Computed values

We ran r2SCAN on BaLuCuS2Se (Cmcm) and found that its hole effective mass (harmonic mean over directions) is 0.630 m_e.
We ran WC on B6Ba2CaO12 (R-3, No. 148) and found that its hole effective mass (harmonic mean over directions) is 2.592 m_e.